Calculated properties

compound; space group; system; functional; result
TaMoCo3Ni3; Pm; -2.25% biaxial strain in the (001) plane, other dimensions held; DFT-PBE; "mean nearest-neighbour (NN) spacing 2.451 Å; shortest Mo nearest-neighbour distance 2.482 Å; distance from Mo to its farthest first-shell neighbor 2.603 Å"
tungsten molybdenum sulfide WMoS4; P-3m1, #164; -; rev-vdW-DF2; mean atomic volume 18.0 Å3/atom